Calculated properties

Q: What does DD-PBE0 give for NiBa<sub>2</sub>F<sub>6</sub> (P-3m1, no. 164)?
A: The largest local magnetic moment (spin contribution) is 1.819 μ_B.
When NiBa2F6 (tetragonal, I4/mmm) is measured, the ordered moment is 1.9 μB (for Ni, 4.2 K).

Task: estimate the r2SCAN result for MnLiPO<sub>4</sub> (Cmcm, no. 63) (remark: not the ground state).
Answer: largest local magnetic moment (spin contribution) 4.571 μ_B
In experiments on MnLiPO4 (olivine, Pnma), the ordered moment is 5.2 μB (for Mn, neutron diffraction).

Task: estimate the PBEsol+U result for NpCs<sub>2</sub>Br<sub>6</sub> (Fm-3m, no. 225).
Answer: largest local magnetic moment (spin contribution) 3.435 μ_B

Q: What does AM05 give for WMnAl<sub>2</sub>O<sub>8</sub> (Cmmm, no. 65)?
A: The largest local magnetic moment (spin contribution) is 2.641 μ_B.

Task: estimate the r2SCAN+D3(BJ) result for a neutral Ti-on-I antisite defect in TiS<sub>2</sub>I<sub>2</sub> (C2/m, no. 12) (30-site supercell).
Answer: largest local magnetic moment (spin contribution) 1.230 μ_B

Q: What does LDA give for β-MnB<sub>4</sub>O<sub>7</sub>?
A: The largest local magnetic moment (spin contribution) is 4.506 μ_B.

Q: What does MS-PBEl give for AlFe<sub>2</sub>Mn (I4/mmm, no. 139)?
A: The largest local magnetic moment (spin contribution) is 2.207 μ_B.

Q: What does r2SCAN+D3(BJ) give for SnVHf<sub>2</sub>S<sub>8</sub> (P2/m, no. 10)?
A: The largest local magnetic moment (spin contribution) is 1.092 μ_B.

Q: What does PBEsol give for the (100) surface of Sr2MnTeO6 (I4/m) (11.2 Å film) (remark: not the ground state)?
A: The largest local magnetic moment (spin contribution) is 3.132 μ_B.

Q: What does r2SCAN give for a (110) film of MnBiO4 (about 8 Å thick (on the ordered crystal's own axes))?
A: The largest local magnetic moment (spin contribution) is 2.446 μ_B.

Task: estimate the r2SCAN+rVV10 result for ReTl<sub>2</sub>Cl<sub>2</sub>Br<sub>4</sub> (110) (C2/m, no. 12) (11.5 Å slab) (remark: not the ground state).
Answer: largest local magnetic moment (spin contribution) 2.013 μ_B

Q: What does PBEsol give for Y6IrO12 (R-3)?
A: The largest local magnetic moment (spin contribution) is 1.306 μ_B.